DFT-PBEsol run on magnesium zinc oxide Mg₆ZnO₇ (space group #12), neutral point defect V(Mg) (site 2 of 3), 42-atom supercell, referenced to the pure elements finished: ΔEf = 8.1 eV
PET-OMat-S (machine-learned potential) run on ordered Ba₀.₇₅Ca₀.₂₅FCl (space group #107), neutral point defect V(Ba) (site 1 of 2), 24-atom supercell, referenced to the pure elements finished: ΔEf = 8.7 eV
MACE-MPA-0 (machine-learned potential) run on Fe-Co-Mn compound Fe₂CoMn₂ (space group #107), neutral point defect V(Mn) (next to 8 Fe), 25-atom supercell, referenced to the pure elements finished: ΔEf = 1.7 eV
PBE+D3(BJ) run on GeSiN₂O (space group #8), neutral point defect V(O) (next to 2 Si), 30-atom supercell, referenced to the pure elements (remark: doubtful: it includes the strain energy of another functional's geometry) finished: ΔEf = 5.6 eV
MACE-MPA-0 (machine-learned potential) run on scandium titanium nitride ScTiN₂ (space group #166), neutral point defect V(N), 28-atom supercell, referenced to the pure elements finished: ΔEf = 3.6 eV
TPSS run on K₂As₂SnS₆ (space group #147), neutral point defect V(As), 33-atom supercell, referenced to the pure elements (remark: doubtful: it includes the strain energy of another functional's geometry) finished: ΔEf = 1.6 eV
DFT-r2SCAN run on ordered Zr₀.₂₅Ti₀.₇₅Si₂ (space group #38), neutral point defect V(Si) (next to 4 Si, 3 Ti and 1 Zr), 36-atom supercell, referenced to the pure elements finished: ΔEf = 1.3 eV
DFT-PBE run on A15 Mo₃Ga (space group #223), neutral point defect Ga(Mo), 32-atom host supercell, Ga-rich regime (remark: doubtful: it includes the strain energy of another functional's geometry) finished: ΔEf = 1.2 eV
RPBE run on In₂GeSiO₇ (space group #8), neutral point defect V(O) (site 4 of 5), 33-atom supercell, referenced to the pure elements (remark: doubtful: it includes the strain energy of another functional's geometry) finished: ΔEf = 4.5 eV
DFT-PBE run on indium copper gallium oxide InCuGa₂O₄ (space group #187), neutral point defect Oᵢ, 32-atom supercell, referenced to the pure elements (remark: doubtful: it includes the strain energy of another functional's geometry) finished: ΔEf = 0.2 eV
PET-OMat-S (machine-learned potential) run on Pt-Hg-Ga-Pb compound PtHg₂GaPb₂ (space group #166), neutral point defect V(Pb), 24-atom supercell, referenced to the pure elements finished: ΔEf = 0.8 eV
PBE+D3 run on SiO₂ (space group #5), neutral point defect Siᵢ, 24-atom host supercell, O-rich regime (remark: doubtful: it includes the strain energy of another functional's geometry) finished: ΔEf = 11.4 eV
DFT-PBEsol run on strontium copper antimonide SrCuSb (space group #194), neutral point defect V(Sb), 24-atom supercell, referenced to the pure elements finished: ΔEf = 3.6 eV
MACE-MPA-0 (machine-learned potential) run on scandium copper indium oxide ScCu₂InO₄ (space group #10), neutral point defect In(Sc), 32-atom supercell, referenced to the pure elements finished: ΔEf = 4.8 eV
MACE-MPA-0+D3(BJ) (machine-learned potential) run on ordered MoS₀.₂₅SeTe₀.₇₅ (space group #156), neutral point defect Se(Te) (site 1 of 3), 48-atom supercell, referenced to the pure elements finished: ΔEf = -0.8 eV
DFT-r2SCAN run on ordered Sc₀.₅Ga₀.₁₂₅Al₀.₃₇₅N (space group #6), neutral point defect V(N) (next to 2 Ga and 4 Sc), 32-atom supercell, referenced to the pure elements (remark: doubtful: it includes the strain energy of another functional's geometry) finished: ΔEf = 4.0 eV
DFT-PBE run on titanium niobium nitride Ti₂NbN₃ (space group #71), neutral point defect V(N) (site 2 of 2), 30-atom supercell, referenced to the pure elements finished: ΔEf = 2.1 eV
PBE+D3(BJ) run on ordered AlSe₀.₂₅S₀.₇₅ (space group #156), neutral point defect V(S) (site 1 of 3), 32-atom supercell, referenced to the pure elements finished: ΔEf = 3.9 eV
DFT-PBE run on gold chromium sulfide AuCrS₂ (space group #166), neutral point defect Hᵢ, 32-atom supercell, referenced to the pure elements (remark: doubtful: it includes the strain energy of another functional's geometry) finished: ΔEf = 0.7 eV
SCAN run on ordered In₀.₅Ga₀.₅As (space group #1), neutral point defect In(Ga) (site 1 of 3), 24-atom supercell, referenced to the pure elements (remark: doubtful: it includes the strain energy of another functional's geometry) finished: ΔEf = 0.2 eV
DFT (LDA) run on NbWSe4 (space group Pmmn), neutral Li interstitial, 24-atom cell, from the pure elements (remark: doubtful: it includes the strain energy of another functional's geometry) finished: ΔEf = -1.8 eV
DFT-PBE run on ordered Mg₀.₂₅Cd₀.₇₅Te (space group #156), neutral point defect Cd(Mg), 32-atom supercell, referenced to the pure elements finished: ΔEf = 0.8 eV
PET-OMat-S+D3(BJ) (machine-learned potential) run on ordered In₀.₅Ga₀.₅Se₀.₇₅Te₀.₂₅ (space group #156), neutral point defect V(Se) (site 2 of 3), (0001) biaxial strain ε = -3% (indexed on the ordered crystal's axes), 32 atoms per cell, elemental reference states finished: ΔEf = 1.8 eV
r2SCAN+D3(BJ) run on hafnium zirconium niobium sulfide Hf₂ZrNb₂S₁₀ (space group #1), neutral point defect V(S) (site 4 of 10), 30-atom supercell, referenced to the pure elements finished: ΔEf = 2.9 eV